PBEsol gives M'-type TaYO4 a d_min(O–first shell) of 1.876 angstrom and a first-shell O bond distance (max.) of 1.983 angstrom. PBE gives RuZrSr2O6 (space group #12) a d_min(O–first shell) of 2.000 angstrom and a first-shell O bond distance (max.) of 2.088 angstrom. PBEsol gives monoclinic WO3 (space group P21/c) a d_min(O–first shell) of 1.790 angstrom and a first-shell O bond distance (max.) of 2.025 angstrom. PBE predicts that monoclinic HfO2 (space group P21/c) (+1.5% uniaxial strain along [100]) (remark: doubtful) has a d_min(O–first shell) of 2.066 angstrom. PBE gives TaScO4 (space group #4) a d_min(O–first shell) of 1.958 angstrom and a first-shell O bond distance (max.) of 2.237 angstrom. PBE gives W2CO (space group #9) a d_min(O–first shell) of 2.170 angstrom and a first-shell O bond distance (max.) of 2.426 angstrom. PBEsol gives AlInO3 (space group #8) a d_min(O–first shell) of 1.781 angstrom and a first-shell O bond distance (max.) of 2.149 angstrom. r2SCAN predicts that Zn4MgO5 (space group #12) has a d_min(O–first shell) of 2.106 angstrom and a first-shell O bond distance (max.) of 2.143 angstrom.